HfSiTe [P4/nmm, No. 129]
functional: r²SCAN
net magnetic moment: 0.00 μB per atom

BaNb₂O₃ [I4/mmm, No. 139]
functional: r²SCAN
net magnetic moment: 0.00 μB per atom

PbSnCl₂F₄ [Cm, No. 8]
functional: r2SCAN+rVV10
net magnetic moment: 0.00 μB per atom

Sn2Ta2O7 [P2/c]
functional: r²SCAN
net magnetic moment: 0.00 μB per atom

Y6Zr21C26 [Fm-3m]
functional: PBEsol
remark: the magnetic order is undecided
net magnetic moment: 0.02 μB per atom

Zn2Ta2NF11 [Cmmm]
functional: HSE06
net magnetic moment: 0.00 μB per atom

Ag₃HfF₇ [Cm, No. 8]
functional: r2SCAN+rVV10
net magnetic moment: 0.00 μB per atom

B2 MgTl [Pm3̄m, No. 221]
functional: r²SCAN
net magnetic moment: 0.00 μB per atom

Cu₃Mn₂TaO₆ [C2/m, No. 12]
functional: HSE06
net magnetic moment: 0.00 μB per atom

MgBe₁₀C₄N₂ [P4̄m2, No. 115]
functional: r²SCAN
net magnetic moment: 0.00 μB per atom

TaMoC₂ [P6₃/mmc, No. 194]
functional: r²SCAN
net magnetic moment: 0.00 μB per atom

K₂TlSc₃O₆ [C2/m, No. 12]
functional: HSEsol
net magnetic moment: 0.00 μB per atom

AlSi6 [P-3m1]
functional: r²SCAN
net magnetic moment: 0.00 μB per atom

AgZrO₃ [P1̄, No. 2]
functional: r²SCAN
remark: the magnetic order is undecided
net magnetic moment: 0.00 μB per atom

NdAuTe [P4/nmm]
functional: r2SCAN+rVV10
remark: 4f moments left out
net magnetic moment: 0.00 μB per atom

Cd₄Te₂SeS [Pm, No. 6]
functional: r2SCAN+rVV10
net magnetic moment: 0.00 μB per atom

KLi₃TiO₄ [I4₁/a, No. 88]
functional: r2SCAN+rVV10
net magnetic moment: 0.00 μB per atom

Tc3N [P6322]
functional: r²SCAN
net magnetic moment: 0.00 μB per atom

Bi₂Ni₆O₉ [P3̄, No. 147]
functional: r2SCAN+U
net magnetic moment: 0.00 μB per atom

Nb2Mo3S8Cl2 [R3m]
functional: HSE06+D3
net magnetic moment: 0.00 μB per atom

rutile HfO₂
functional: r2SCAN+U
net magnetic moment: 0.00 μB per atom

MgNi4Sn [F-43m]
functional: r²SCAN
net magnetic moment: 0.00 μB per atom

Y6In3O2 [I4/mmm]
functional: r²SCAN
net magnetic moment: 0.00 μB per atom

TiNi₆Pt₄ZnAl₈ [I4/mmm, No. 139]
functional: PBEsol
net magnetic moment: 0.00 μB per atom